{"compound": "orthorhombic BaCl2", "space_group": "Pnma", "measured": "density = 3.856 g/cm³ (297 K)", "method": "optB86b-vdW", "mass density [g/cm3]": 4.01, "signed distance to the hull of all other phases (positive above) [meV atom⁻¹]": -2675}
{"compound": "PdZnF₆", "space_group": "R-3, no. 148", "method": "DFT-r2SCAN", "heat of formation [eV per atom]": -1.91}
{"compound": "Zn₂SiTe₄", "space_group": "I-4, no. 82", "system": "(103)-oriented surface", "method": "r2SCAN+rVV10", "remark": "may be polar", "surface formation energy [J/m^2]": 0.54}
{"compound": "AlGaCu₂S₄", "space_group": "I-4, no. 82", "method": "AMSET without the carriers' screening of phonons (r2SCAN's bands fitted to HSE06's, with spin-orbit coupling)", "hole mobility at 600 K (AMSET) [cm² V⁻¹ s⁻¹]": 13, "p-type PF_max (AMSET, 600 K) [μW/(cm K²)]": 19.3, "AMSET thermopower at 600 K for 10¹⁹ cm⁻³ hole doping [uV/K]": 479, "peak p-type ZT at 600 K with an assumed lattice thermal conductivity": 0.66, "hole mobility μh at 600 K along the second-highest-mobility axis (AMSET) [cm² V⁻¹ s⁻¹]": 12, "polar optical phonon scattering rate of holes in the pure crystal at 600 K [per ps]": 113.8}
{"compound": "GaCuO₃", "space_group": "R-3, no. 148", "method": "r2SCAN+U", "magnetic moment [Bohr magnetons per atom]": 0.00}
{"compound": "Mg2ZnSe2S", "space_group": "Cmc21", "method": "DFT-r2SCAN", "modulus of rigidity (G) [GPa]": 21, "modulus of elasticity in tension [GPa]": 57}
{"compound": "Al₂Ti₅C₃ MAX phase", "method": "DFT-PBEsol", "square-wire resistivity ρ (w = 8 nm, T = 300 K) [uOhm cm]": 19.8}
{"compound": "Sn₈Ni₇", "space_group": "P2/m, no. 10", "system": "(001)-oriented surface, no spin", "method": "DFT-r2SCAN", "surface formation energy [J/m^2]": 1.08}
{"compound": "Ag₂Sr₃", "space_group": "R-3, no. 148", "method": "r2SCAN+rVV10, from the Fermi surface", "mean plasma frequency [eV]": 2.44}
{"compound": "Cu₅SrP₃", "space_group": "Cmcm, no. 63", "method": "DFT-r2SCAN", "average volume per atom [Å3/atom]": 15.1}
{"compound": "ScNbO₈Se₂", "space_group": "P2₁/c, no. 14", "method": "DFT-HSE06", "calculated energy band gap [eV]": 4.99}
{"compound": "orthorhombic SnZnN₂", "space_group": "Pna2₁, no. 33", "system": "carriers: holes", "method": "HSE06 with spin-orbit coupling where it matters, averaged at 300 K, over all directions", "avg. mh* at the HSE06 level [m₀]": 1.37}